Calculated properties

compound  symmetry  case  functional  remark  surface energy σ [J/m^2]
SrCaSTe  R3m  (11-20) surface, 4.4 Å film  SevenNet-0 (machine-learned potential)  -  0.49
InGaAlAs$_{3}$  #156  (11-20) slab, 4.1 Å thick film  DFT (PBE)  doubtful: it includes the strain energy of another functional's geometry  0.47
Li$_{2}$AgPb  #216  (110) slab, 7.0 Å thick film  DFT-LDA  doubtful: it includes the strain energy of another functional's geometry  0.81
CoFe  #67  (010) slab, 4.0 Å thick film  DFT (PBEsol)  -  2.57